DFT results

Calculations on an O vacancy with added NH near the interface of amorphous HfO2 on amorphous In2O3 (1.0 Å into the amorphous HfO2 from interface 1) with HISS (remark: one site in one model; the passivant doesn't stay bonded at the defect; the same calculation in HSE06 missed its lab check) yield a (+1/0) charge transition level above the a-In$_2$O$_3$ VBM of 2.33 eV.